First-principles data

aqueous reaction H3PO4 + H4O4Si2 (SMILES O[Si]1(O)O[SiH2]O1) → Si(OH)2(OSiH2OH)(OP(O)(OH)2), non-ionized species at 1 mol·L⁻¹ in pure water, solvent not modeled explicitly; DLPNO-CCSD(T)/CBS//B3LYP-D4 plus ωB97M-V/SMD solvation (remark: checked against only a few measurements); ΔG at 25 °C -84.5 kJ mol⁻¹
SiF2(SiH3)2 + H2O → SiF2(OH)(SiH3) + SiH4 (in water), non-ionized species at 1 mol·L⁻¹ in pure water, solvent not modeled explicitly; r²SCAN-D4/SMD//B3LYP-D4 (remark: checked against only a few measurements); ΔG at 25 °C -127.5 kJ mol⁻¹
aqueous-phase reaction of Y(OH)2(OYCl2(H2O))(H2O) with H2O2 to give YCl2(OOH)(H2O) and Y(OH)3(H2O), non-ionized species at 1 mol·L⁻¹ in pure water, solvent not modeled explicitly; LC-ωPBE-D3(BJ)/SMD//B3LYP-D4 (remark: checked against only a few measurements); ΔG at 25 °C 34.9 kJ mol⁻¹
aqueous reaction HOOCCOOH + Zn(OH)(OIn(OH)2(H2O))(H2O)2 → Zn(OH)(OC(O)(C(O)(OH)))(H2O)2 + In(OH)3(H2O), non-ionized species at 1 mol·L⁻¹ in pure water, solvent not modeled explicitly; LC-ωPBE-D3(BJ)/SMD//B3LYP-D4 (remark: checked against only a few measurements); ΔG at 25 °C -13.8 kJ mol⁻¹